Simulation summary

According to r2SCAN, half-Heusler TiRhSb (F-43m) has an average QTAIM atomic volume of Ti of 11.1 Å^3, an average QTAIM atomic volume of Rh of 21.6 Å^3 and an average QTAIM atomic volume of Sb of 24.2 Å^3.

According to r2SCAN, the Sc-Rh compound Sc3Rh2 (P4/mmm) has an average QTAIM atomic volume of Sc of 14.0 Å^3 and an average QTAIM atomic volume of Rh of 24.5 Å^3.

According to r2SCAN, La2Pd3Sn2 (C2/m) has an average QTAIM atomic volume of La of 23.0 Å^3, an average QTAIM atomic volume of Pd of 22.2 Å^3 and an average QTAIM atomic volume of Sn of 24.9 Å^3.

At the r2SCAN level, As3Cu12S16V (R3c) shows an average QTAIM atomic volume of Cu of 13.4 Å^3, an average QTAIM atomic volume of V of 9.2 Å^3, an average QTAIM atomic volume of As of 15.3 Å^3 and an average QTAIM atomic volume of S of 22.7 Å^3.

At the r2SCAN+rVV10 level, Bi2SbTe6Tl3 (C2/m) shows an average QTAIM atomic volume of Tl of 31.3 Å^3, an average QTAIM atomic volume of Bi of 27.1 Å^3, an average QTAIM atomic volume of Sb of 25.8 Å^3 and an average QTAIM atomic volume of Te of 39.4 Å^3.

At the r2SCAN level, AcAlF6 (actinium aluminum fluoride) (R-3m) shows an average QTAIM atomic volume of Al of 3.0 Å^3, an average QTAIM atomic volume of Ac of 19.8 Å^3 and an average QTAIM atomic volume of F of 12.5 Å^3.

According to r2SCAN, Sc2RuPdC (scandium ruthenium palladium carbide) (P4/mmm) has an average QTAIM atomic volume of Sc of 10.5 Å^3, an average QTAIM atomic volume of Ru of 19.8 Å^3, an average QTAIM atomic volume of Pd of 26.0 Å^3 and an average QTAIM atomic volume of C of 11.6 Å^3.

According to r2SCAN, AuZn4 (I4/m) has an average QTAIM atomic volume of Au of 20.9 Å^3 and an average QTAIM atomic volume of Zn of 13.1 Å^3.

At the r2SCAN+rVV10 level, BaScPt (P4/nmm) shows an average QTAIM atomic volume of Ba of 35.9 Å^3, an average QTAIM atomic volume of Sc of 12.2 Å^3 and an average QTAIM atomic volume of Pt of 43.8 Å^3.

At the r2SCAN level, Pd6AuSb (palladium gold antimonide) (P-6m2) shows an average QTAIM atomic volume of Pd of 15.4 Å^3, an average QTAIM atomic volume of Au of 17.4 Å^3 and an average QTAIM atomic volume of Sb of 16.9 Å^3.

According to r2SCAN, Bi7Cu4S12 (bismuth copper sulfide) (C2/m) has an average QTAIM atomic volume of Bi of 23.7 Å^3, an average QTAIM atomic volume of Cu of 14.5 Å^3 and an average QTAIM atomic volume of S of 26.0 Å^3.

According to r2SCAN, the Nb-Mn-Fe-Sn compound NbMnFeSn (F-43m) has an average QTAIM atomic volume of Nb of 15.8 Å^3, an average QTAIM atomic volume of Mn of 13.3 Å^3, an average QTAIM atomic volume of Fe of 13.6 Å^3 and an average QTAIM atomic volume of Sn of 19.4 Å^3.